Calculations on an N atom (in C2H6N; bonded to 2 C, and to 2 Ga of the surface) of the adsorbed product of the step Hf(NMe2)4 → Hf(NMe2)3* + NMe2* on β-Ga2O3 (010) surface without adsorbates (adsorbed at a surface density of 0.73 × 10¹⁴ per cm²) with r2SCAN+rVV10 (remark: the surface is metastable, as it has a lower form; the product may have lower forms) yield an internuclear distance of the nitrogen-carbon bond of 1.48 Å, a shortest N–Ga bond length to the surface of 1.99 Å, a max. N-Ga bond length (adsorbate-substrate) of 2.02 Å and a height h above the top non-H atom of the adsorbate-free slab of 1.3 Å.
Calculations on ferroelectric orthorhombic (Pca2_1) Hf0.5Zr0.5O2(001) sandwiched between short-circuited Si-terminated CoSi2(001) electrodes (8 cation planes thick, ordered alloy, fluorite-type CoSi2 strained to fit the film, abrupt single-domain model, polarization counted from cubic fluorite, with 1/2 N added for each outermost cation at its top interface, polarized away from the top interface, planes counted from the interface that the polarization points away from) with r2SCAN+rVV10 (remark: not checked against measurements; the electrode is strained by up to 5.1%) yield an avg. cation Bader charge, cation plane no. 7 of 2.66 e and an avg. cation Bader charge, cation plane no. 8 of 2.29 e.
With PBEsol on r2SCAN geometries, we obtain for iron at the nickel position (FeNi) in Ni3Si (No. 221) (chemical potentials bounded by the elemental phases or spontaneous vacancy formation, competing compounds not considered) (remark: not checked against measurements) a defect formation energy of dissolved Fe, Ni-rich chemical potentials, bulk Fe reference of 0.61 eV and a defect formation energy of dissolved Fe, Si-rich chemical potentials, bulk Fe reference of -0.09 eV.
With HSE, we obtain for the phosphorus-calcium pair (PN–CaGa) in hexagonal GaN (μ_tot(q = +1) = 0 μB, μ_tot(q = 0) = 1 μB, q = +1 in a metastable atomic configuration) (remark: it has rearranged away from the named sites; such values missed their lab check) an E_rel (q = 0, from the q = +1 geometry) of 2.72 eV.
With GGA-PBEsol, we obtain for Hf0.5Zr0.5O2 in the polar orthorhombic Pca2_1 phase (+2% biaxially strained (101) film, disorder represented by a single Hf16Zr16O64 SQS, concerted polarization flip, polar and spacer layers exchanging roles) (remark: the same calculation in r2SCAN+rVV10 missed its lab check; another path to the same state is lower; real films switch at far lower fields) an intrinsic coercive field for forward switching, from the steepest slope of the energy path of 16.5 MV/cm and an intrinsic switching field from the maximum slope of the energy path, backward of 15.6 MV/cm.
With harmonic transition-state theory on optB88-vdW//rev-vdW-DF2, we obtain for WO(C6H6)* dissociation to W(C6H6)* + O* at the (110) surface of tungsten (remark: the same calculation in rev-vdW-DF2 missed its lab check on barriers; an adsorbate's ring lies on the surface, and has nearly left its metal; the barrier may be far too high, as the path may not begin at the reactant's lowest pose) a log₁₀ of the forward rate constant k_f (s⁻¹) at 200 °C of 1.6, a log₁₀ of the forward rate constant k_f (s⁻¹) at 300 °C of 3.6, a log₁₀ of the forward rate constant k_f (s⁻¹) at 400 °C of 5.1 and a log10 k_b (s⁻¹ per site, unit coverages) at 300 °C of 4.1.
Calculations on the Mn monomer at an A step (square microfacet) on Re(0001) with transition-state theory on RPBE with r2SCAN+rVV10's prefactor (remark: the same calculation in r2SCAN+rVV10 missed its lab check on barriers; functionals disagree on its spin; the prefactor is assumed, and may be tenfold off) yield a rate constant k(25 °C) per path for descent of the step by the exchange mechanism of 0.33 s⁻¹, a rate constant k(100 °C) per path for descent of the step by the exchange mechanism of 120 s⁻¹, a rate constant k(250 °C) per path for descent of the step by the exchange mechanism of 90000 s⁻¹ and a rate constant k(400 °C) per path for descent of the step by the exchange mechanism of 3.6e+06 s⁻¹.
Calculations on an In atom (neighbours O at 2.08, 2.18, 2.21, 2.28 and 2.31 Å; H at 2.02 Å; nearest metal Zn at 2.96 Å; 2.02 Å from the defect) at an O vacancy with one H 2.0 Å away (charge 0; as H on metal; the missing O was bonded to 2 In and 2 Zn; the metals nearest to the vacant site are In at 2.1 Å, In at 2.2 Å, Zn at 2.2 Å, Zn at 2.4 Å and Zn at 3.4 Å) in non-crystalline In–Ga–Zn oxide with [In]:[Ga]:[Zn] = 2:1:1 with r²SCAN (remark: a learned potential made the glass; it may ionize in a larger cell; this form is never the stable one in HSE06) yield a local s spin magnetization inside the PAW sphere of 0.008 electrons, an atomic p spin population (PAW sphere) of 0.008 electrons and a n_d↑ − n_d↓ in the atom's PAW sphere of 0.002 electrons.
With ωB97M-V without VV10//ωB97X-D3(BJ), we obtain for gaseous La(SiMe3)Cl2 (name: dichloro(trimethylsilyl)lanthanum) a molecular dipole moment of 3.26 D.
With rev-vdW-DF2 on r2SCAN+rVV10 geometries, we obtain for the reaction Al-N + H2S → Al-SH + H-N of one molecule with one Al-N bond in AlN in the amorphous state (at one 1.81 Å bond picked for a low transition state and for a low product, with the attacked Al bonded to 4 N, and the leaving N to 4 Al at angles of 86°, 109° and 126° to the bond) (remark: the same calculation in r2SCAN+rVV10 missed its lab check on reaction energies; a learned potential made the glass; other bonds change too; the search is unsure in glasses with a metal; the attacked bond doesn't fully break) a ΔE_rxn (vs. free molecule + empty glass, negative = favourable) of 0.37 eV.
With ωB97X-D3(BJ), we obtain for the gas-phase oxidative addition MoHCp(CO)2 + N2H4 → MoH(NH2)2Cp(CO)2 a Hirshfeld partial charge on the Mo atom of the first reactant of 0.36 e, a length of the N-N bond of the second reactant that undergoes reaction of 1.42 Å, a Mayer bond order of the reacting N–N bond in the second reactant of 1.08 and a Hirshfeld charge of the reacting N atom in the second reactant of -0.23 e.
With HISS, we obtain for (V_O + H) near the interface of amorphous SiO2 with overlying monoclinic HfO2(001) (d_int = 0.6 Å (in a-SiO2, from interface #1)) (remark: one site in one model; the passivant doesn't stay bonded at the defect; a nearby site is lower; a lower state of another sort isn't counted; includes a wider rearrangement of the stack; the same calculation in HSE06 missed its lab check) a trap level E_t(+3/+1) above E_V of monoclinic HfO2 of 3.52 eV.
With r2SCAN+rVV10, we obtain for the etch step (*Si)(*SiF)2SiF + F2(g) → (*Si)(*SiF)SiF2 + *SiF2 (F2 breaking the Si-Si chain bond) on Si(110), with one F on each top Si atom (1.25 nm² cell) (remark: the molecule's second half may instead land elsewhere or escape) a ΔE_ZPE for forming the product from the separated reactants of 0.09 eV.
With r²SCAN, we obtain for an O atom (bonded to 1 In and 2 Ga; 3.44 Å from the defect) at an O vacancy with two H 2.1 and 4.1 Å away (charge +2; as one H on metal and a hydroxyl; the missing O was bonded to 1 In and 2 Ga; the metals nearest to the vacant site are Ga at 2.4 Å, In at 2.5 Å, Ga at 2.6 Å, In at 3.2 Å and In at 3.3 Å) in non-crystalline In–Ga–Zn oxide with [In]:[Ga]:[Zn] = 3:2:1 (remark: not checked against measurements; a learned potential made the glass; without the cell's charged background, about 0.2 eV higher per unit of positive charge; with the core hole its sign may differ) an O 1s XPS binding energy shift (initial-state approximation) referenced to the mean of all O sites in the defect-free film of 0.04 eV and an initial-state O 1s core-level binding energy shift relative to the same atom in the defect-free structure of 0.06 eV.
Calculations on gaseous GeH2Me2 (name: dimethylgermane) with binary-encounter-Bethe (BEB) theory on G0W0 levels//ωB97X-D3(BJ) (remark: not checked against measurements) yield a total electron-impact ionization cross section Q_ion(12 eV) of 0.246 Å², a total electron-impact ionization cross section Q_ion(15 eV) of 1.49 Å², a total electron-impact ionization cross section Q_ion(20 eV) of 4.24 Å², a total electron-impact ionization cross section Q_ion(30 eV) of 7.95 Å², a total electron-impact ionization cross section Q_ion(50 eV) of 10.6 Å² and a total electron-impact ionization cross section Q_ion(70 eV) of 10.9 Å².
With r2SCAN+rVV10, we obtain for Sn-substituted Pca2₁ Hf0.5Zr0.5O2, 6.25% of cation sites ((111) film, biaxial strain ε = -2%, one quasi-random cation arrangement in a Hf15Zr15Sn2O64 cell) an effective coordination number (ECN) of Sn of 6.7, a mean bond length around Sn of 2.109 Å, an effective coordination number (ECN) of Hf of 6.8, a mean bond length around Hf of 2.118 Å, an effective coordination number (ECN) of Zr of 6.8 and a mean bond length around Zr of 2.131 Å.